Computed values

RPBE predicts that Bi at the bcc Mo Σ17 (530)[001] symmetric tilt grain boundary (one segregated atom for every 0.87 nm² of boundary) (remark: the same calculation in r2SCAN missed its lab check) has a solute segregation energy to the lowest-energy site from a substitutional site in bulk Mo (negative if bound) of -1.42 eV.